Computed values

crystal; space group; system; functional; remark; result
InNaO; P4/mmm; -1% biaxial strain in the (001) plane; GGA-PBE; -; "density of states within about 0.2 eV of the Fermi energy 0.211 states/eV per atom; average electron speed at the Fermi level 6.174 10⁵ m/s"
tetragonal CN2SSr6; P4/mmm; -; GGA-PBEsol; -; lowest optical phonon frequency at Γ (imaginary shown as negative) -182.2 cm^-1
rhombohedral Ag4AsF; R-3m; at 10 GPa; PBE+D3(BJ); -; density of states within about 0.2 eV of the Fermi energy 0.164 states/eV per atom
FeCoB; Amm2; -; GGA-PBE; -; distance from iron to the furthest atom in its first coordination sphere 2.706 Å
monoclinic Ge3Pt7Si5Ti; Pm; +1.5% uniaxial strain along [100]; GGA-PBEsol; -; volume per atom 15 Å^3/atom
FeBiGaO4; Imma; -; r²SCAN; -; total magnetic moment per atom 0.0 Bohr magnetons per atom
CrZr4NbN6; P-3m1; -; PET-OMat-S (machine-learned potential); without LO-TO splitting; highest-frequency Γ mode without LO–TO splitting 522 cm^-1
hexagonal LiPd; P-6m2; -; WC; -; E_f -0.4 eV/atom